Simulation summary

compound & symmetry & system & method & remark & result \\
\hline
Cu2FeI4 & I-42m & temperature: 300 & HSE06 & without scattering by spins & lattice thermal conductivity in its best direction at 300 K by the Boltzmann equation in HSE06 1.80 W/(m K); mean lattice thermal conductivity with one isotope of each element at 300 K by the Boltzmann equation in HSE06 1.66 W/(m K); lattice thermal conductivity along a at 300 K by the Boltzmann equation in HSE06 1.59 W/(m K); lattice thermal conductivity along b at 300 K by the Boltzmann equation in HSE06 1.59 W/(m K); lattice thermal conductivity along c at 300 K by the Boltzmann equation in HSE06 1.80 W/(m K) \\
Mn7GeN2 & P4/mmm & - & r2SCAN & - & bulk modulus 108 GPa \\
cubic HfW2O8 & - & - & HSE06 & - & magnetic moment 0.00 μB/atom \\
α-Ge3N4 & - & - & r2SCAN & - & lattice thermal conductivity in its best direction at 300 K by the Boltzmann equation in r2SCAN 59.13 W/(m K) \\
CdAlSbTe & R3m & temperature: 900, carriers: electrons, doping: 19 & AMSET, without screening, in r2SCAN with spin-orbit coupling & - & Seebeck coefficient with 10¹⁹ electrons per cm³ at 900 K by AMSET -442 μV/K \\
CsCuO & Cmcm & - & r2SCAN+U & - & magnetic moment 0.00 μB/atom \\
Ba2Ta3O9 & P-3m1 & - & r2SCAN & - & bulk modulus 208 GPa \\
CaNiSn3 & Cmmm & - & r2SCAN & - & calculated band gap 0.00 eV \\
SrCa3Si4 & Pmm2 & - & r2SCAN & - & resistivity at 300 K 46.3 μΩ cm \\
Hf5Si3N & P63/mcm & - & r2SCAN & - & magnetic moment 0.00 μB/atom \\
BaIn & Cmcm & - & r2SCAN+rVV10 & - & plasma frequency along a 0.33 eV; plasma frequency along b 0.45 eV; plasma frequency along c 0.38 eV; highest plasma frequency of any direction 0.45 eV \\
Zn2GaO2N & P63mc & - & r2SCAN & - & formation energy -1.31 eV/atom \\
Dy3Se2 & R-3m & - & r2SCAN+rVV10 & - & formation energy -1.64 eV/atom \\
NaZn2InTe4 & I-4 & - & r2SCAN & - & electronic permittivity by r2SCAN 7.23 \\
CdGa4As4S & Cm & temperature: 300 & Boltzmann equation in r2SCAN & - & mean lattice thermal conductivity in r2SCAN at 300 K 11.7 W/(m K); lattice thermal conductivity in its worst direction at 300 K by the Boltzmann equation in r2SCAN 10.02 W/(m K); ratio of the best direction's lattice thermal conductivity to the worst's at 300 K by the Boltzmann equation in r2SCAN 1.46; mean width of the phonons, as a share of their frequency, at 300 K by the Boltzmann equation in r2SCAN 0.86 %; share of the lattice thermal conductivity that is tunnelling between modes at 300 K by the Boltzmann equation in r2SCAN 0.88 % \\
Ca3Rh4Ga4 & I-43m & - & r2SCAN & - & resistivity at 300 K of a square wire 8 nm wide in r2SCAN, with any correction for spin-orbit coupling 136.0 μΩ cm; Drude lifetime of the electrons at 300 K 20.11 fs; phonon-limited resistivity at 77 K by Ziman's formula in r2SCAN, with any correction for spin-orbit coupling 13.00 μΩ cm; plasma energy in r2SCAN 1.84 eV; rise of the phonon-limited resistivity with temperature at 300 K in r2SCAN, with any correction for spin-orbit coupling 0.354 % per K; ratio of the highest to the lowest resistivity by direction in r2SCAN, with any correction for spin-orbit coupling 1.00 \\
LaPdCd & P-62m & - & r2SCAN & - & width of the hyperbolic range of photon energy 0.00 eV; chroma C* 14; lightness L* 78; redness a* 3; yellowness b* 14; least plasma energy over polarisations 2.94 eV \\
RuP4 & P21/c & - & r2SCAN & - & lattice thermal conductivity along a at 300 K by the Boltzmann equation in r2SCAN 28.34 W/(m K); lattice thermal conductivity along b at 300 K by the Boltzmann equation in r2SCAN 21.52 W/(m K); lattice thermal conductivity along c at 300 K by the Boltzmann equation in r2SCAN 27.58 W/(m K); free path beyond which half of the heat is carried at 300 K by the Boltzmann equation in r2SCAN 145.1 nm; mean lattice thermal conductivity with one isotope of each element at 300 K by the Boltzmann equation in r2SCAN 26.93 W/(m K); share of the heat-carrying phonons' scattering that is by four-phonon collisions at 300 K by the Boltzmann equation in r2SCAN 1.6 % \\
Y3Zn4Si4 & Immm & (114) surface & r2SCAN & - & work function 4.11 eV \\
LiScO2 (101) & I41/amd & - & r2SCAN & - & surface energy 1.05 J/m2 \\
Ag2TiIn (100) & Fm-3m & - & r2SCAN & - & surface energy 1.28 J/m2 \\
Sr6ScAl(BO3)6 & R-3 & - & r2SCAN0 & - & static dielectric constant 9.5 \\
Li2CaGeO4 & I-42m & - & HSE06 & - & lattice thermal conductivity along a at 300 K by the Boltzmann equation in HSE06 7.19 W/(m K); lattice thermal conductivity along b at 300 K by the Boltzmann equation in HSE06 7.19 W/(m K); lattice thermal conductivity along c at 300 K by the Boltzmann equation in HSE06 4.70 W/(m K); free path beyond which half of the heat is carried at 300 K by the Boltzmann equation in HSE06 19.8 nm; mean lattice thermal conductivity with one isotope of each element at 300 K by the Boltzmann equation in HSE06 6.46 W/(m K); share of the heat-carrying phonons' scattering that is by four-phonon collisions at 300 K by the Boltzmann equation in HSE06 14.9 % \\
CdGeAsP & I212121 & - & r2SCAN & - & lattice thermal conductivity along a at 300 K by the Boltzmann equation in r2SCAN 8.38 W/(m K); lattice thermal conductivity along b at 300 K by the Boltzmann equation in r2SCAN 8.66 W/(m K); lattice thermal conductivity along c at 300 K by the Boltzmann equation in r2SCAN 7.91 W/(m K); free path beyond which half of the heat is carried at 300 K by the Boltzmann equation in r2SCAN 239.8 nm; mean lattice thermal conductivity with one isotope of each element at 300 K by the Boltzmann equation in r2SCAN 8.47 W/(m K); share of the heat-carrying phonons' scattering that is by four-phonon collisions at 300 K by the Boltzmann equation in r2SCAN 11.9 % \\